{"formula": "the 180° domain wall on (11-20) in wurtzite ZnS", "case": "the armchair inversion boundary, at +4% biaxial strain across the polar axis", "xc": "r2SCAN+rVV10", "remark": "this method missed its lab check", "expansion across the wall [pm]": 9}
{"formula": "(31-40)-plane 180° domain wall of wz-ZnO", "case": "IDB* wall with one kink per 3.5 unit cells, moving by kink propagation, +2% biaxial strain in the basal plane", "xc": "r2SCAN+rVV10", "remark": "this method missed its lab check", "expansion across the wall [pm]": 6}